Calculated properties

*SiCl2 → *SiCl + *Cl on Rh(111) predosed with silicon to 15.9 atoms nm⁻², lateral cell area: 1.01 nm² by harmonic transition-state theory on optB88-vdW//rev-vdW-DF2 (remark: the same calculation in rev-vdW-DF2 missed its lab check on clean surfaces' barriers) => log10 of the forward rate constant in s⁻¹ (200 °C) 7.9, log10 of the forward rate constant in s⁻¹ (300 °C) 8.7, log10 of the forward rate constant in s⁻¹ (400 °C) 9.2, log10 of the backward rate constant in s⁻¹ (300 °C, per site at unit coverages) 11.0, log10 of the reaction probability per collision from the gas (300 °C) 0.0
reaction Ru(dmbd)(CO)3* → Ru(CH3C(CH)C(CH2)CH3)(CO)3* + H* on Ru(0001) precovered with 3.8 NH per nm², 1.59 nm² cell, dmbd: 2,3-dimethylbutadiene by harmonic transition-state theory on RPBE//rev-vdW-DF2 (remark: DFT didn't follow the whole path; may be too fast, as any rise to the separated fragments isn't counted) => log10 of the forward rate constant in s⁻¹ (200 °C) 7.5, log10 of the forward rate constant in s⁻¹ (300 °C) 8.6, log10 of the forward rate constant in s⁻¹ (400 °C) 9.4, log10 of the reaction probability per collision from the gas (300 °C, if the layer doesn't block it) -11.2
dissociation of adsorbed CHCHCHC into adsorbed CCHCHC and H on Ir(111) by harmonic transition-state theory on optB88-vdW//rev-vdW-DF2 (remark: the same calculation in rev-vdW-DF2 missed its lab check on barriers) => log10 of the forward rate constant in s⁻¹ (200 °C) 9.9, log10 of the forward rate constant in s⁻¹ (300 °C) 10.5, log10 of the forward rate constant in s⁻¹ (400 °C) 11.0, log10 of the backward rate constant in s⁻¹ (300 °C, per site at unit coverages) 7.4
surface reaction Al(CH3)Br_ads → AlBr_ads + CH3_ads over Mo(111) by harmonic transition-state theory on RPBE//rev-vdW-DF2 => log10 of the forward rate constant in s⁻¹ (200 °C) 10.0, log10 of the forward rate constant in s⁻¹ (300 °C) 10.6, log10 of the forward rate constant in s⁻¹ (400 °C) 11.0, log10 of the backward rate constant in s⁻¹ (300 °C, per site at unit coverages) 10.4
scission of surface-bound CHOH into surface-bound CH and OH on the Al/Co termination of CoAl(110) by harmonic transition-state theory on r2SCAN+rVV10//rev-vdW-DF2 (remark: the same calculation in rev-vdW-DF2 missed its lab check on barriers; the slab's lower magnetic state isn't used) => log10 of the forward rate constant in s⁻¹ (200 °C) 12.8, log10 of the forward rate constant in s⁻¹ (300 °C) 12.8, log10 of the forward rate constant in s⁻¹ (400 °C) 12.9, log10 of the backward rate constant in s⁻¹ (300 °C, per site at unit coverages) -1.1